Simulation summary

compound	case	method	remark	result
surface reaction CHCHC_ads → CHC_ads + CH_ads on TaSi2(10-12), Si termination	-	r2SCAN+rVV10//rev-vdW-DF2	not checked against measurements; the surface itself rearranges	ΔE_rxn (species adsorbed separately) 0.19 eV
the reaction SiH2I2* → SiH2I* + I* on Si-terminated PtSi(011) (axes b < a < c) precovered with 6.3 Cl per nm²	1.58 nm² cell	RPBE//rev-vdW-DF2	not checked against measurements; the surface itself rearranges	ΔE_rxn (species adsorbed separately) 1.77 eV
bare m-ZrO2(001)	etch step HBr(g) → Br (on 2 Zr) + H (on 1 O) (HBr splitting its H-Br bond, starting over Zr and O), 1.07 nm² surface cell	rev-vdW-DF2//r2SCAN+rVV10	not checked against measurements; the surface is metastable, as it has a lower form	reaction energy from separated reactants to product -2.05 eV
surface reaction CH2C(CH2)NCH_ads → CH2C(CH2)N_ads + CH_ads on CoSi2(111), Si termination	-	RPBE//rev-vdW-DF2	not checked against measurements	ΔE_rxn (species adsorbed separately) 0.22 eV